Calculated properties

Task: estimate the LDA result for a 5-layer stack of MoS2 in AbA BcB CbC BcB AbA stacking (atomic planes listed from the bottom, A/B/C for anions and a/b/c for cations) (remark: not checked against measurements).
Answer: spacing between the facing atomic planes of layers 1 and 2 (from the bottom) 2.894 Å, spacing between the facing atomic planes of layers 2 and 3 (from the bottom) 2.928 Å, spacing between the facing atomic planes of layers 3 and 4 (from the bottom) 2.928 Å and spacing between the facing atomic planes of layers 4 and 5 (from the bottom) 2.894 Å

Task: estimate the r²SCAN+rVV10 result for few-layer WS<sub>2</sub> (N = 3) with an AbA-BcB-CaC stacking pattern (atomic planes listed from the bottom, A/B/C for anions and a/b/c for cations).
Answer: spacing between the facing atomic planes of layers 1 and 2 (from the bottom) 3.130 Å and spacing between the facing atomic planes of layers 2 and 3 (from the bottom) 3.130 Å

Task: estimate the LDA result for 3L-WSe<sub>2</sub> with the stacking sequence AbA CaC AcA (atomic planes listed from the bottom, A/B/C for anions and a/b/c for cations) (remark: not checked against measurements).
Answer: spacing between the facing atomic planes of layers 1 and 2 (from the bottom) 3.085 Å and spacing between the facing atomic planes of layers 2 and 3 (from the bottom) 3.067 Å

Task: estimate the rev-vdW-DF2 result for a stack of MoS2, MoS2 and WS2 (bottom to top) in AbA BcB CbC stacking (stacking listed bottom to top, anions in uppercase, layers strained to a common in-plane lattice constant) (remark: not checked against measurements).
Answer: spacing between the facing atomic planes of layers 1 and 2 (from the bottom) 3.017 Å and spacing between the facing atomic planes of layers 2 and 3 (from the bottom) 3.050 Å

Task: estimate the optB86b-vdW result for a 3-layer MoSe<sub>2</sub> slab with the stacking sequence AbA-BaB-AbA (atomic planes listed from the bottom, A/B/C for anions and a/b/c for cations) (remark: not checked against measurements).
Answer: spacing between the facing atomic planes of layers 1 and 2 (from the bottom) 3.174 Å and spacing between the facing atomic planes of layers 2 and 3 (from the bottom) 3.174 Å

Task: estimate the r²SCAN+rVV10 result for a 6-layer stack of BN in Ab Bc Ca Ab Bc Ca stacking (atomic planes listed from the bottom, A/B/C for anions and a/b/c for cations).
Answer: spacing between the facing atomic planes of layers 1 and 2 (from the bottom) 3.277 Å, spacing between the facing atomic planes of layers 2 and 3 (from the bottom) 3.263 Å, spacing between the facing atomic planes of layers 3 and 4 (from the bottom) 3.261 Å, spacing between the facing atomic planes of layers 4 and 5 (from the bottom) 3.263 Å and spacing between the facing atomic planes of layers 5 and 6 (from the bottom) 3.277 Å